Calculated properties

α-cristobalite SiO<sub>2</sub>(101) with a single-silanol surface concentration of 4.9 × 10¹⁴ cm⁻², reaction O-NbF4* + H2O → O-NbF3(OH)* + HF (co-reactant's ligand exchange; following O-H* + NbF5 → O-NbF4* + HF; the grafted Nb is bonded to one O and one OH of the surface), cell area 1.63 nm² | transition-state theory on HSE06-D3(BJ)//r²SCAN+rVV10 (remark: r2SCAN+rVV10 missed its lab check on barriers; the products lie above the transition state) | decadic logarithm of the unimolecular rate constant (s⁻¹) for reaction of the adsorbed complex at 400 °C 6.1